Calculated properties

r2SCAN meta-GGA predicts that AuO (P4_2/mmc, #131) has a bulk modulus K of 145 GPa. Boltzmann equation in PET-MAD, on a structure that the potential relaxed and DFT didn't predicts that ZnAl4P4S (R3m) (temperature: 300, grain: 20) has a relative coherence contribution to the lattice thermal conductivity at room temperature (BTE, machine-learned potential) of 0.45 %, a relative weight of the four-phonon channel in the scattering of phonons that carry heat, from MLIP-based Boltzmann transport at room temperature of 9.6 %, a MLIP-BTE mean free path Λ_50 at 50% thermal conductivity accumulation at room temperature of 101.3 nm, a lattice thermal conductivity along the a axis at room temperature from the Boltzmann transport equation with a machine learning interatomic potential of 34.87 W/(m K), a MLIP-based phonon thermal conductivity in the b direction at room temperature from Boltzmann transport theory of 34.87 W/(m K) and a c-axis phonon thermal conductivity κ_ph at room temperature (Boltzmann transport equation, MLFF) of 14.49 W/(m K). G0W0 from r²SCAN (with r²SCAN's spin-orbit coupling added) predicts that Ga2YLaO6 (R3, #146) has a calculated smallest direct gap from G0W0 with spin-orbit coupling of 6.16 eV and a calculated G₀W₀+SOC gap difference E_g(direct) − E_g(fundamental) of 0.06 eV. HSE06 hybrid DFT predicts that AgLiF4 (C2/c, #15) (wavelength: 193) has a real part of the complex refractive index at 193 nm from HSE06 bands of 1.03 and a birefringence at 193 nm from the HSE06 band structure of 0.331.